Calculated properties

When tantalum at the coincidence-lattice interface of iridium (111) with the titanium-terminated (111) face of TiN (1.02 nm² of interface per solute atom, surface cell ratio 16:13, relative rotation 13.9°, residual TiN strain 0.8% / 0.8%) is calculated with DFT (r2SCAN) (remark: not checked against measurements; an idealized interface, with no sites tried inside the TiN; the conductor would break within itself first), the free-surface segregation energy from a substitutional site in bulk Ir (negative if bound) (solute on the Ir fracture surface) is -0.28 eV.
We ran DFT (r2SCAN) on S at the Ir Σ11 (113) symmetric tilt GB with [1-10] tilt axis (fcc) (Γ = 1/0.86 atoms/nm²) (remark: not checked against measurements) and found that its free-surface segregation energy from a substitutional site in bulk Ir (negative if bound) (solute left where the cleavage finds it) is -4.97 eV.